Calculated properties

We ran LAK on a neutral Lu monovacancy in LuNi4Sn (space group F-43m, #216) (24-atom supercell) and found that its DOS within ~0.4 eV of E_F is 0.841 states/eV per atom.

We ran DFT (PBEsol) on BiBr9Cs3Sb (space group P3m1, #156) and found that its crystallographic density D_x is 4.594 g/cm3, its average nearest-neighbour interatomic distance is 3.004 Å, its a is 7.887 Å, its unit-cell edge length c is 9.721 Å, its average nearest-neighbor distance around Bi (CN = 6) is 2.841 Å and its average nearest-neighbor distance around Sb (CN = 6) is 2.788 Å.

When the (100) surface of R-niobia (space group C2/m, #12) (12.9 Å thin film) is calculated with MACE-MPA-0 (machine-learned potential), the γ_surf is 0.71 J/m2.

We ran DFT (PBE) on the (001) surface of lutetium mononitride (space group Fm-3m, #225) (7.0 Å thin film) and found that its ionisation energy is 3.21 eV.